Calculated properties

Within PET-OMAD-S (machine-learned potential), an atomically thin sheet of GaIn3Te4 (uniaxial strain of +0.75% parallel to the shortest primitive vector) is found to have an energy relative to the unstrained cell of 0.277 meV/atom and a uniaxial stress, positive in tension of 0.302 N/m.
Pb2NiSr (Cmcm, No. 63) was studied in r2SCAN, where its density of states within about 0.2 eV of the Fermi level equals 0.578 states/eV per atom.
RhCaF6 (R-3, No. 148) was studied in optPBE-vdW, where its net moment equals 0.1 μB per atom.
Within r2SCAN, W2Ca2N5 (C2/m, No. 12) (shear strain of +4.5% between the [010] and [001] directions) is found to have a mean distance to the nearest neighbour of 1.971 Å, a shortest distance from W to its first shell of neighbours of 1.778 Å and a longest distance from W to its first shell of neighbours of 2.133 Å.